compound; symmetry; functional; average volume per atom [Å³ per atom]
Mo3Al4 intermetallic; No. 139; PBEsol; 15.1
CaTaO2; C2/m; PBEsol; 11.5